Computed values

At the r2SCAN meta-GGA level, Ta7Fe6 in R-3m shows a ρ of 13.80 g/cm³, an energy relative to the most stable decomposition products of -6 meV/atom, a cohesive energy Ec of 6.53 eV/atom and a DOS at EF of 0.72 per eV per atom. According to r2SCAN meta-GGA, As49Ir3La4Os12 in R3, no. 146 has a ρ of 9.23 g/cm³, an energy relative to the most stable decomposition products of 29 meV/atom and a cohesive energy Ec of 4.51 eV/atom. At the r2SCAN+rVV10 level, InTeTm2 in Cmcm, no. 63 shows a ρ of 8.92 g/cm³, an energy relative to the most stable decomposition products of -25 meV/atom and a DOS at EF of 0.45 per eV per atom. According to r2SCAN+U+rVV10, Cu3VO4 in I-42m has a ρ of 5.59 g/cm³ and an energy relative to the most stable decomposition products of 78 meV/atom.